DFT results

compound & space group & case & theory & theoretical minimum direct band gap [eV] & observed \\
\hline
Ca2S2Se2Zr & I4/mmm & - & HSE06 & 0.895 & - \\
Ag3P11 & Cm & -4.5% biaxial strain in the (001) plane & SCAN & 1.299 & - \\
AlSH & P1 & on the lattice of GaSH & LDA & 2.604 & - \\
C7H8N4Te & P2_1 & - & rVV10 & 1.409 & - \\
orthorhombic-I HfO2 & Pbca & +2% uniaxial strain along [100] & HSE06 & 6.056 & unstrained HfO2 (phase not stated): smallest direct gap 5.9 eV \\
copper(I) arsenide & Pm-3m & - & PBEsol+D3(BJ) & 0.603 & - \\
CuScSeTe & R3m & -4.5% uniaxial strain along [11-20] & mTASK & 1.030 & - \\
BaBiCaF & P4/nmm & - & HSE06 & 1.677 & - \\